Within r2SCAN+rVV10, the reaction Al-O + HF → Al-F + H-O of one molecule with one Al-O bond in non-crystalline Al<sub>2</sub>O<sub>3</sub> (TS, one site selected for low E<sub>TS</sub>: d(Al–O) = 1.85 Å, CN(attacked Al) = 5 O, CN(leaving O) = 3 Al, angles to the bond 92° and 145°) (remark: a learned potential made the glass; the attacked bond doesn't fully break) is found to have a QTAIM charge of the attacked Al center of 2.51 e, a Bader charge on the leaving O atom of -1.59 e, a Bader charge of the fluorine from the molecule of -0.83 e and a partial charge (Bader) on the transferred H of 0.67 e.